DFT results

| formula | case | functional | remark | 300 K lattice thermal conductivity at a defect density of 1E17 cm-3 [W/m-K] | lattice thermal conductivity (LTC) with 1 × 10^18 defects/cm^3 at T = 300 K [W/m-K] | lattice thermal conductivity κl (300 K, 1e19 defects/cm³) [W/m-K] | κL at 300 K with 1 × 10²⁰ defects/cm³ [W/m-K] | κ_lat(300 K) at a defect concentration of 1×10²¹ cm⁻³ [W/m-K] |
|---|---|---|---|---|---|---|---|---|
| 3C-silicon carbide | substitutional As impurity at the Si site, +1 charge state, excluding phonon scattering by free carriers | r2SCAN + T-matrix and Boltzmann transport | this method missed its lab check on dopants that give free carriers; the defect's scattering is probably a little low; may not be converged in the phonon mesh | 504 | 494 | 429 | 266 | 118 |